Simulation summary

At the GGA-PBEsol level, orthorhombic AuScY₂ (space group #44) shows a mean atomic volume of 24.8 Å³/atom.

According to r²SCAN, indium on the zinc site in monoclinic ZnCu₂SiSe₂Te₂ (space group #5) (with 16.7% indium) (remark: doubtful: the k-mesh, or the interpolation on it, may be too coarse) has an average distance from the dopant site to its 4 nearest neighbors of 2.791 Å.

According to rVV10, monoclinic BiSb₂GaSe₆ (space group #8) has a mh* (harmonic average over directions) of 0.408 m0.

According to r2SCAN+D3(BJ)-ATM, the (010) surface of CdZnO2 (space group Pna21) (10.3 Å film) has an electron affinity (EA) of 4.97 eV.